Computed values

HSE06 on r2SCAN geometries run on extra Na atom in porous OSG (SiCOH) with CH3:Si = 2:3, q = +1, mean over supercells (remark: not checked against measurements; the glass is a bond-switching model; a saddle is unconfirmed) finished: Em for migration 10 Å away from the lowest-energy site = 0.61 eV
HSE06 on r2SCAN geometries run on interstitial Rh solute atom in hydrogenated amorphous silicon carbonitride SiCN:H (39% H), q = 0, mean over supercells (remark: not checked against measurements; the glass is a bond-switching model) finished: Em for migration 10 Å away from the lowest-energy site = 1.65 eV
HSE06 on r2SCAN geometries run on interstitial Cs solute atom in hydrogenated amorphous silicon carbonitride SiCN:H (39% H), q = +1, mean over supercells (remark: not checked against measurements; the glass is a bond-switching model) finished: Em for migration 10 Å away from the lowest-energy site = 1.03 eV
PBEsol on r2SCAN geometries run on an extra Zn atom in organosilicate glass (SiCOH) with two methyl groups to three Si, charge 0, mean over cells (remark: not checked against measurements; the glass is a bond-switching model; a lower path may be missing) finished: Em for migration 10 Å away from the lowest-energy site = 0.94 eV
DD-PBE0 on r2SCAN geometries run on Ru atom dissolved interstitially in amorphous Nb2O5, q = +3, mean over supercells (remark: not checked against measurements; a learned potential made the glass) finished: Em for migration 10 Å away from the lowest-energy site = 2.29 eV
HSE06 on r2SCAN geometries run on an extra Ru atom in organosilicate glass (SiCOH) with one methyl group to each Si, charge 0, mean over cells (remark: not checked against measurements; the glass is a bond-switching model; a saddle is unconfirmed; a lower path may be missing; an electronic state is unsure) finished: Em for migration 10 Å away from the lowest-energy site = 3.42 eV
r²SCAN run on extra Zn atom in organosilicate glass (SiCOH), CH2 bridge fraction 25%, q = 0, mean over supercells (remark: not checked against measurements; the glass is a bond-switching model) finished: Em for migration 10 Å away from the lowest-energy site = 2.78 eV
r2SCAN+rVV10 on r2SCAN geometries run on Ru atom dissolved interstitially in amorphous HfSiO4, q = +2, mean over supercells (remark: not checked against measurements; a learned potential made the glass) finished: Em for migration 10 Å away from the lowest-energy site = 1.96 eV